Simulation summary

Formula, System, Method, Remark, Adsorption energy before reaction (negative if bound) [eV], Reaction energy (from the separated reactants to the product) [eV], "Reaction energy (from the separated reactants to the product, at the best site found) [eV]"
α-cristobalite SiO2(101) surface with 4.9 single silanols/nm², "etch step (*O)2SiCl2 + HCl(g) → (*O)SiCl3 + *OH (HCl breaking the Si-O back bond; once the site has reacted with 1 HCl), in-plane cell area of 1.63 nm²", RPBE//r2SCAN+rVV10, not checked against measurements, -0.10, 1.09, 0.19